DFT results

- H2O adsorbed on Ru(0001) precovered with 2.9 tmm per nm², 1.02 nm² cell, tmm: trimethylenemethane: optB88-vdW//rev-vdW-DF2 (remark: the same calculation in rev-vdW-DF2 missed its lab check on clean surfaces) adsorption energy E_ads (negative = bound) -0.23 eV
- Al(CH3)3 on I-precovered Mo(110) (5.3 I/nm²), slab area 1.12 × 10⁻¹⁴ cm² per cell: rev-vdW-DF2 (remark: this method missed its lab check on clean surfaces) adsorption energy E_ads (negative = bound) -0.47 eV